Calculated properties

PBE run on Fe1 Ru1 (space group P4/mmm) (remark: doubtful) finished: enthalpy of mixing ΔH_mix with respect to pure Fm-3m ruthenium and Fm-3m iron = 38.39 meV per atom